First-principles data

Calculations on Tm7Ta8MnC16 [P-1] with DFT (r2SCAN) yield a density of 11.96 g/cm³, an energy above competing phases of 46 meV/atom and a states at Fermi level of 0.14 per eV per atom.

Calculations on Bi24TaAs7S48 [P1] with r²SCAN+rVV10 yield a calculated band gap of 1.13 eV.

With r²SCAN+rVV10, we obtain for K$_2$Ga$_4$O$_7$ [P2$_1$/c] a formation energy of -2.05 eV per atom.

With DFT (r2SCAN), we obtain for SrNb$_4$O$_6$ [P4/mmm] a volume of 12.8 Å³ per atom.